BEEF-vdW gives MoSi2-type Ti2Pd (I4/mmm) (+2.25% shear strain between [100] and [001]) an electronic density of states near the Fermi level (within about 0.2 eV) of 0.696 states/eV per atom, a mean carrier speed at the Fermi energy of 3.832 10⁵ m/s, a strain-induced change in total energy of 2.099 meV per atom and a τ_shear of 1.882 GPa.
MS2 gives TiN (P6̄m2) (at the lattice parameters of MoN) an electronic density of states near the Fermi level (within about 0.2 eV) of 0.409 states/eV per atom, a mean carrier speed at the Fermi energy of 3.029 10⁵ m/s, a spin polarization P close to the Fermi level of 32.25 % and a largest local magnetic moment (spin contribution) of 0.509 μB.
DFT-PBEsol predicts that Nb₅Fe (C2/m) (at the lattice parameters of Zr₅Fe) has an electronic density of states near the Fermi level (within about 0.2 eV) of 1.334 states/eV per atom, a spin polarization P close to the Fermi level of 7.58 % and a largest local magnetic moment (spin contribution) of 1.956 μB.
DFT (LDA) gives W (Pm3̄n) (-1.5% uniaxial deformation along [110]) (remark: doubtful) an electronic density of states near the Fermi level (within about 0.2 eV) of 0.376 states/eV per atom.
DFT-PBEsol predicts that Ni3Au4 (I4/mmm) (+1.2% uniaxial strain along [100]) has an electronic density of states near the Fermi level (within about 0.2 eV) of 0.954 states/eV per atom, a spin polarization P close to the Fermi level of -39.02 %, a largest local magnetic moment (spin contribution) of 0.470 μB, a strain-induced change in total energy of 0.119 meV per atom and a uniaxial normal stress (compression negative) of 0.387 GPa.
DFT-PBEsol gives A15 Mo₃Pt ((001)-plane biaxial strain: +2%, cell clamped out of plane) an electronic density of states near the Fermi level (within about 0.2 eV) of 1.092 states/eV per atom, a strain-induced change in total energy of 23.87 meV per atom and an average in-plane stress (tensile positive) of 12.19 GPa.
DFT-PBEsol gives Y3ZrIr2Rh2 (P4mm) an electronic density of states near the Fermi level (within about 0.2 eV) of 0.502 states/eV per atom.
DFT-r2SCAN gives W₅Al₂C₃ (R3̄m) (P = 15 GPa) an electronic density of states near the Fermi level (within about 0.2 eV) of 0.602 states/eV per atom.
DFT-PBEsol predicts that TiCo5Ni4 (P4/mmm) has an electronic density of states near the Fermi level (within about 0.2 eV) of 1.453 states/eV per atom, a spin polarization P close to the Fermi level of -71.66 % and a largest local magnetic moment (spin contribution) of 1.700 μB.
SCAN+rVV10 predicts that ordered CdW₀.₅Mo₀.₅N₂ (P6̄m2) has an electronic density of states near the Fermi level (within about 0.2 eV) of 0.107 states/eV per atom.
AM05 predicts that MgVN₂ (P6₃/mmc) has an electronic density of states near the Fermi level (within about 0.2 eV) of 0.466 states/eV per atom, a spin polarization P close to the Fermi level of -24.81 % and a largest local magnetic moment (spin contribution) of 0.503 μB.
mBEEF predicts that HfPdNi₂Si₄ (Pm) (+1.2% uniaxial deformation along [001]) has an electronic density of states near the Fermi level (within about 0.2 eV) of 0.427 states/eV per atom.
GAM gives Ta₅Ru (Cmmm) an electronic density of states near the Fermi level (within about 0.2 eV) of 0.841 states/eV per atom.
DFT-PBEsol predicts that Cu₇PtAu (Imm2) (+0.8% equibiaxial strain in (100)) has an electronic density of states near the Fermi level (within about 0.2 eV) of 0.329 states/eV per atom, a strain-induced change in total energy of 1.112 meV per atom and an average in-plane stress (tensile positive) of 2.018 GPa.
HISS predicts that Hf6AlGaN (P3m1) (on the lattice of Hf6InGaN) has an electronic density of states near the Fermi level (within about 0.2 eV) of 0.595 states/eV per atom.
SCAN+rVV10 predicts that Cu₂Al₅ (R3̄m) has an electronic density of states near the Fermi level (within about 0.2 eV) of 0.324 states/eV per atom.
optB88-vdW predicts that Ca₂Cu₃AlGe₄ (P4̄m2) has an electronic density of states near the Fermi level (within about 0.2 eV) of 0.264 states/eV per atom.
DFT-HSE06 gives Zr₅Bi (Cmmm) an electronic density of states near the Fermi level (within about 0.2 eV) of 0.857 states/eV per atom.
DFT (LDA) gives WRh2Al (P4/mmm) (+2% biaxial strain in the (100) plane) an electronic density of states near the Fermi level (within about 0.2 eV) of 0.341 states/eV per atom, a mean carrier speed at the Fermi energy of 5.659 10⁵ m/s, a strain-induced change in total energy of 17.66 meV per atom and an average in-plane stress (tensile positive) of 10.30 GPa.
HSE12 gives Sc₂ZnAl (P4/mmm) an electronic density of states near the Fermi level (within about 0.2 eV) of 0.335 states/eV per atom, a mean carrier speed at the Fermi energy of 5.137 10⁵ m/s, a VRH shear modulus G of 56.22 GPa, a Hill-averaged Young's modulus of 137.3 GPa, a Poisson's ratio (Hill) of 0.222 and a polycrystalline longitudinal elastic wave velocity vl of 6.276 km/s.
DFT-PBEsol predicts that EuPtGe3 (I4mm) (on the lattice of EuCoGe3) (remark: doubtful: the average over energy may be far from the value at the Fermi level itself, and can even change the other way) has an electronic density of states near the Fermi level (within about 0.2 eV) of 0.598 states/eV per atom and a spin polarization P close to the Fermi level of 52.72 %.
vdW-DF-cx predicts that rutile VO₂ (P4₂/mnm) (+1.2% uniaxial deformation along [110]) has an electronic density of states near the Fermi level (within about 0.2 eV) of 0.511 states/eV per atom, a spin polarization P close to the Fermi level of 92.39 % and a largest local magnetic moment (spin contribution) of 1.028 μB.
GFN1-xTB (tight binding) gives NbWS4 (P2/m) an electronic density of states near the Fermi level (within about 0.2 eV) of 0.634 states/eV per atom.
DFT-r2SCAN gives Hf₄AgIn₃ (I4/mmm) (+2% equibiaxial strain in (100)) an electronic density of states near the Fermi level (within about 0.2 eV) of 0.709 states/eV per atom, a strain-induced change in total energy of 7.658 meV per atom and an average in-plane stress (tensile positive) of 2.743 GPa.
DFT-PBEsol gives LaMnSi₂ (Cmcm) an electronic density of states near the Fermi level (within about 0.2 eV) of 0.441 states/eV per atom, a spin polarization P close to the Fermi level of -21.65 %, a VRH shear modulus G of 75.16 GPa, a Hill-averaged Young's modulus of 185.4 GPa, a largest local magnetic moment (spin contribution) of 1.829 μB and a Poisson's ratio (Hill) of 0.234. When it is measured, the ordered moment is 2.07 μB (TbFeSi2 type, for Mn, neutron diffraction).
DFT (LDA) gives HfMo₂CrN₄ (P3m1) an electronic density of states near the Fermi level (within about 0.2 eV) of 0.498 states/eV per atom, a spin polarization P close to the Fermi level of 19.64 % and a largest local magnetic moment (spin contribution) of 1.332 μB.
DFT (LDA) predicts that CoNiP (P4/nmm) (-3% equibiaxial strain in (100)) (remark: doubtful: the average over energy may be far from the value at the Fermi level itself, and can even change the other way) has an electronic density of states near the Fermi level (within about 0.2 eV) of 0.203 states/eV per atom.
DFT-r2SCAN predicts that Au₃Li₇ (C2/m) (at the lattice parameters of Au₃Ag₇) has an electronic density of states near the Fermi level (within about 0.2 eV) of 0.352 states/eV per atom, a VRH shear modulus G of 11.05 GPa, a Hill-averaged Young's modulus of 27.97 GPa, a Poisson's ratio (Hill) of 0.265, a polycrystalline longitudinal elastic wave velocity vl of 2.377 km/s and a polycrystalline transverse sound velocity of 1.343 km/s.
DFT-r2SCAN predicts that Zr₈MnNi (C2/m) (+0.75% uniaxial deformation along [010]) has an electronic density of states near the Fermi level (within about 0.2 eV) of 1.116 states/eV per atom, a strain-induced change in total energy of 0.613 meV per atom and a uniaxial normal stress (compression negative) of 1.042 GPa.
vdW-DF2 gives VSn₂ (P6₄22) (at the lattice parameters of NbSn₂) an electronic density of states near the Fermi level (within about 0.2 eV) of 0.787 states/eV per atom, a spin polarization P close to the Fermi level of 25.85 % and a largest local magnetic moment (spin contribution) of 0.511 μB.
SG4 predicts that NiAu₂Cu₅ (Pmmm) (at the lattice parameters of NiZn₂Cu₅) has an electronic density of states near the Fermi level (within about 0.2 eV) of 0.380 states/eV per atom.
AM05 gives BaAs₃ (C2/m) (+2% uniaxial deformation along [001]) an electronic density of states near the Fermi level (within about 0.2 eV) of 0.124 states/eV per atom, a strain-induced change in total energy of 1.703 meV per atom and a uniaxial normal stress (compression negative) of 0.934 GPa.